Calculated properties

r2SCAN gives NiGe (P213) an enthalpy of formation of -0.10 eV per atom.
MACE-MPA-0 (machine-learned potential) predicts that Cr2CdC (R3m) has a modulus of rigidity (Hill average) of 77.71 GPa, a Young's modulus (Voigt–Reuss–Hill average) of 201.4 GPa, an elastic constant C11 of 275.6 GPa, an elastic constant C12 of 98.06 GPa, an elastic constant C13 of 101.4 GPa and an elastic constant C33 of 336.2 GPa.
HSE06 gives InGaPAs (Pmm2) (ε_biax = +1.6% in the (001) plane) a longest In–X distance (X = first-shell neighbor) of 2.617 Å and a strain perpendicular to the (001) plane of -1.505 %.
r2SCAN gives PtCu6In (P-6m2) an enthalpy of formation of -0.07 eV per atom.
PBEsol gives HgSnS (P21/m) a lattice parameter a of 6.249 Å, a b lattice parameter of 3.974 Å, a unit-cell edge length c of 6.907 Å, a mass density of 7.439 g/cm³, a mean nearest-neighbour (NN) spacing of 2.748 Å and a conventional unit-cell parameter β of 113.9 deg.
PBEsol gives In5AlN3P3 (P3m1) an electronic DOS in a window of about ±0.4 eV centered on the Fermi energy of 0.068 states/eV per atom.
SevenNet-0+D3(BJ) (machine-learned potential) gives CdGeCl6 (R-3) a minimum optical phonon frequency ω_min at the Γ point (imaginary modes negative) of 45.02 cm⁻¹.
Hartree-Fock gives Cu2Se (Pn-3m) a calculated smallest direct gap of 9.433 eV. When Cu2Se (fluorite, Fm-3m) is measured, the band gap is 1.2 eV (300 K, direct, uncertain).